Computed values

According to MACE-MPA-0 (machine-learned potential), tetragonal InRh2NiC (indium rhodium nickel carbide) (#123) has an energy of formation of -0.13 eV/atom.
At the hybrid DFT (HSE06) level, orthorhombic Sc2ZrSe4 (scandium zirconium selenide) (#65) (remark: doubtful: it includes the strain energy of another functional's geometry) shows an energy of formation of -1.77 eV/atom.
At the OFR2 level, monoclinic VTa2GeSi5 (#5) (remark: doubtful: it includes the strain energy of another functional's geometry) shows an energy of formation of -0.37 eV/atom.
At the hybrid DFT (HSE06) level, tetragonal intermetallic TiPtAuCu (#119) shows an energy of formation of -0.54 eV/atom.
According to vdW-DF, hexagonal intermetallic YAg2Al (#194) (remark: doubtful: it includes the strain energy of another functional's geometry) has an energy of formation of -0.31 eV/atom.
According to PET-OMAD-S (machine-learned potential), monoclinic Sc2GaN3 (scandium gallium nitride) (#12) has an energy of formation of -1.43 eV/atom.
At the MS1 level, tetragonal HfMo3CN3 (#99) shows an energy of formation of -0.37 eV/atom.
At the DFT (r2SCAN) level, tetragonal LaCoSi3 (lanthanum cobalt silicide) (#107) shows an energy of formation of -0.63 eV/atom.